Computed values

Crystal; Symmetry; Theory; Remark; Magnetic moment [μB/atom]
LaCu2InO5; Pna21; r2SCAN; -; 0.00
tetragonal CaNF; P4/nmm; r2SCAN; -; 0.00
hexagonal Pb2PoS; P63/mmc; r2SCAN+rVV10; -; 0.00
triclinic Cu3FeRh4O9; P1; r2SCAN+U; the magnetic order is undecided; 0.29
tetragonal Fe4CuAl5; P4/m; r2SCAN; -; 0.00
Y7B; Pmmn; r2SCAN; the magnetic order is undecided; 0.50
orthorhombic Si3S4; P212121; r2SCAN+rVV10; -; 0.00
tetragonal Zr3Nb2Sn2As; P4/mmm; r2SCAN; -; 0.00
orthorhombic ZnTi2GeS6; Imma; r2SCAN+rVV10; -; 0.00
monoclinic SnMoO5; P21/c; r2SCAN+rVV10; -; 0.00
monoclinic Cu2PSe4F; C2; r2SCAN+rVV10; -; 0.00
rhombohedral CoSn; R-3m; r2SCAN; the magnetic order is undecided; 0.80